DFT results

* ordered Cd0.8Zn0.2S0.8Te0.2 (R3m, No. 160), (11-20)-oriented surface, 8.3 Å film: TM ionization potential 5.64 eV
* Cs2NpBr6 (Fm-3m, No. 225), (111)-oriented surface, 6.3 Å film: DFT (PBEsol) (remark: doubtful: the run may have ended in a false, metastable or unconverged electronic or spin state) ionization potential 4.92 eV
* HfO2 (P42/nmc), (101) surface, 11.7 Å film: DFT-LDA ionization potential 7.03 eV
* YHOSe (P21/m, No. 11), (100)-oriented surface, 5.1 Å film: r2SCAN+D3(BJ)-ATM ionization potential 5.62 eV
* Cd5SSeTe3 (Cm), (010) surface, 8.9 Å film: HISS ionization potential 6.31 eV
* Rb2MgCl2Br2 (I4/mmm, No. 139), (100)-oriented surface, 12.5 Å film: DFT (r2SCAN) ionization potential 6.00 eV
* Ba2Si (Pnma), (010) surface, 7.9 Å film: HSEsol ionization potential 2.30 eV
* Na2ZnPH (P21/m, No. 11), (100)-oriented surface, 6.0 Å film: DFT (PBEsol) ionization potential 2.16 eV